Simulation summary

We ran optB88-vdW//rev-vdW-DF2 on the reaction CH3CH2OH* + F* → CH3CH2O* + HF* on Ru(0001) precovered with 11.8 F per nm² (1.02 nm² cell) (remark: not checked against measurements; an adsorbed state may be short-lived) and found that its reaction energy with each species adsorbed separately is -0.09 eV.

We ran r²SCAN+rVV10 on the reaction Cl* + H* → HCl(g) (recombinative desorption) at two bonded surface atoms (Ga-Cl and N-H) on otherwise clean GaN(11-20) (1.14 nm² cell) (remark: not checked against measurements; other bonds change too) and found that its reaction energy including product desorption is 2.43 eV, its ΔE$_{rxn}$ (adsorbed products, before desorption) is 1.96 eV and its product desorption energy is 0.46 eV.